Computed values

With r2SCAN, we obtain for Sc5Ni3 (P4/ncc) a signed distance to the hull of all other phases (positive above) of 37 meV per atom and a density of states at the Fermi energy of 0.77 per eV per atom.
With r²SCAN+rVV10, we obtain for B2TeF6 (C2) a signed distance to the hull of all other phases (positive above) of 14 meV per atom.
Calculations on Ca6VMo5O24 (P-1) with r²SCAN+U yield a signed distance to the hull of all other phases (positive above) of 31 meV per atom.
With r2SCAN, we obtain for La2Be30Si3 (P-6) a signed distance to the hull of all other phases (positive above) of 44 meV per atom and a density of states at the Fermi energy of 0.12 per eV per atom.
With r2SCAN, we obtain for V3Ni10Cu5Pb2 (Amm2) a signed distance to the hull of all other phases (positive above) of 18 meV per atom, an E_coh per atom of 4.40 eV atom⁻¹ and a density of states at the Fermi energy of 0.44 per eV per atom.
With r²SCAN+rVV10, we obtain for CaCdIn4Se4S4 (F-43m) a signed distance to the hull of all other phases (positive above) of 99 meV per atom.
Calculations on TlYZnS3 (Cmcm) with r²SCAN+rVV10 (remark: with spin-orbit coupling) yield a signed distance to the hull of all other phases (positive above) of 52 meV per atom.
Calculations on Th2TeSe (R-3m) with r²SCAN+rVV10 (remark: with spin-orbit coupling) yield a signed distance to the hull of all other phases (positive above) of 52 meV per atom.
Calculations on Tl3Si26 (R3m) with r²SCAN+rVV10 yield a signed distance to the hull of all other phases (positive above) of 40 meV per atom and a density of states at the Fermi energy of 0.05 per eV per atom.
Calculations on TaPt5Si (P4/mmm) with r2SCAN (remark: with spin-orbit coupling) yield a signed distance to the hull of all other phases (positive above) of 33 meV per atom.
With r²SCAN+rVV10, we obtain for HgBe3Te4 (P63mc) a signed distance to the hull of all other phases (positive above) of 40 meV per atom.
With r2SCAN, we obtain for Cs2BeTiS4 (Fddd) a signed distance to the hull of all other phases (positive above) of -11 meV per atom.
With r²SCAN+rVV10, we obtain for HfSnO4 (P21212) a signed distance to the hull of all other phases (positive above) of 40 meV per atom.
Calculations on TiGeO4 (Pmn21) with r2SCAN yield a signed distance to the hull of all other phases (positive above) of 11 meV per atom.
With r²SCANh, we obtain for LiLa7Ta7IO32 (P1) a signed distance to the hull of all other phases (positive above) of 17 meV per atom.
Calculations on NiZn2 (Pnma) with r2SCAN yield a signed distance to the hull of all other phases (positive above) of 35 meV per atom and a density of states at the Fermi energy of 0.44 per eV per atom.